Calculated properties

- SrZnGa$_2$Al [I-4m2, no. 119]: r2SCAN meta-GGA DOS at the Fermi level 0.23 per eV per atom
- Cs$_3$AgSe$_2$ [R-3c, no. 167]: r²SCAN+rVV10 V$_{zz}$(Cs) 5.48 ×10²¹ V/m², η$_Q$(Cs) 0.92, absolute value of the nuclear quadrupole coupling constant of cesium 0.454 MHz, highest-frequency Cs NQR line 0.088 MHz, V$_{zz}$(Ag) -23.4 ×10²¹ V/m², η$_Q$(Ag) 0.00
- cubic KSbF$_6$: r2SCAN meta-GGA formation energy per atom -2.77 eV/atom
- Rb2TeSe4 [C2/m]: HSE06 hybrid DFT calculated bandgap 1.66 eV
- TlMn$_2$Se$_4$ [P2/m, no. 10]: r²SCAN+rVV10 calculated band gap in the semiconducting spin channel 0.73 eV
- C$_{12}$H$_{11}$ClN$_4$O [P-1, no. 2]: r²SCAN+rVV10 ⟨V$_{Bader}$⟩(C) 9.4 Å3, ⟨V$_{Bader}$⟩(H) 5.7 Å3, ⟨V$_{Bader}$⟩(O) 17.8 Å3, ⟨V$_{Bader}$⟩(N) 13.8 Å3, ⟨V$_{Bader}$⟩(Cl) 28.5 Å3
- Mg(NH$_3$)$_2$Cl$_2$ [Imma, no. 74]: r²SCAN+rVV10 avg. Bader charge (Mg) 1.74 e, avg. Bader charge (N) -1.26 e, avg. Bader charge (H) 0.41 e, avg. Bader charge (Cl) -0.85 e
- Ta$_4$MoIr$_5$ [P4/mmm, no. 123]: r2SCAN meta-GGA Fermi-level DOS projected onto Ta 5d orbitals (per eV per Ta atom) 0.86, Fermi-level DOS projected onto Mo 4d orbitals (per eV per Mo atom) 0.84, Fermi-level DOS projected onto Ir 5d orbitals (per eV per Ir atom) 0.37